Task: estimate the r²SCAN+U+rVV10 result for TlCaCrCl6 (P-31c, trigonal).
Answer: Cr spin moment magnitude (with SOC) 2.75 μB

Q: What does r²SCAN+rVV10 give for KGdHgTe3 (Cmcm)?
A: The Gd spin moment magnitude (with SOC) is 6.99 μB.

Q: What does r²SCAN give for Y2Co2Sn (Cmmm, orthorhombic)?
A: The Co spin moment magnitude (with SOC) is 1.62 μB.

Task: estimate the r²SCAN result for CoPt2Cu (Cmmm).
Answer: Co spin moment magnitude (with SOC) 2.22 μB

Q: What does r²SCAN give for TiTa3Mn4 (P4/mmm, tetragonal)?
A: The Ti spin moment magnitude (with SOC) is 0.21 μB and the total spin magnetic moment with spin-orbit coupling is 0.43 μB per formula unit.

Q: What does r²SCAN+U+rVV10 give for Ca2PbVCl8 (P2/m)?
A: The V spin moment magnitude (with SOC) is 2.52 μB.

Task: estimate the r²SCAN+rVV10 result for Cs2MnPo2S6 (P63/mcm).
Answer: Mn spin moment magnitude (with SOC) 4.39 μB and total spin magnetic moment with spin-orbit coupling 4.97 μB per formula unit

Task: estimate the r²SCAN result for CeAuGe (P6_3/mmc, hexagonal).
Answer: Ce spin moment magnitude (with SOC) 1.00 μB and total spin magnetic moment with spin-orbit coupling 1.03 μB per formula unit

Task: estimate the r²SCAN result for URuB4 (Cmmm, orthorhombic).
Answer: U spin moment magnitude (with SOC) 1.28 μB

Task: estimate the r²SCAN+rVV10 result for MnHf3Te8 (R-3m).
Answer: Mn spin moment magnitude (with SOC) 3.90 μB and total spin magnetic moment with spin-orbit coupling 3.51 μB per formula unit

Q: What does r²SCAN+rVV10 give for Tl2PuTe3 (C2/m, monoclinic)?
A: The Pu spin moment magnitude (with SOC) is 4.45 μB.

Q: What does r²SCAN give for Fe4Ir5Zn (P4/mmm, tetragonal)?
A: The Fe spin moment magnitude (with SOC) is 3.35 μB.

Task: estimate the r²SCAN result for HfCo2Au (P4/mmm, tetragonal).
Answer: Hf spin moment magnitude (with SOC) 0.23 μB, Co spin moment magnitude (with SOC) 0.82 μB and total spin magnetic moment with spin-orbit coupling 0.96 μB per formula unit

Q: What does r²SCAN give for La2YbNiPt2Pb3 (Amm2, orthorhombic)?
A: The Yb spin moment magnitude (with SOC) is 0.16 μB.

Q: What does r²SCAN+U give for Ba4NpTa3O12 (Im-3m, cubic)?
A: The Np spin moment magnitude (with SOC) is 2.48 μB.

Q: What does r²SCAN give for Ni2Pt6Ga (P4_2/mnm, tetragonal)?
A: The Ni spin moment magnitude (with SOC) is 0.88 μB, the Pt spin moment magnitude (with SOC) is 0.13 μB and the total spin magnetic moment with spin-orbit coupling is 2.37 μB per formula unit.